Calculated properties

Calculations on Sr3Zn2Bi4 (C2/m) with r²SCAN+rVV10 yield a principal EFG component Vzz at the Zn site of 1.16 ×10²¹ V/m², a η of the EFG at Zn of 0.33, a magnitude of the Zn quadrupole coupling constant of 3.43 MHz and a highest ν_NQR(Zn) of 1.01 MHz.